{"formula": "reaction HCOOH* → HCO* + OH* on Mo(110) precovered with 1.7 PhEt per nm²", "case": "1.75 nm² cell, PhEt: ethylbenzene", "xc": "RPBE//rev-vdW-DF2", "remark": "the search may have missed a lower arrangement of the layer; the clean surface's cell may differ in width", "coverage-induced shift of the transition-state energy from its clean-surface value, both relative to the gas phase [eV]": 0.36}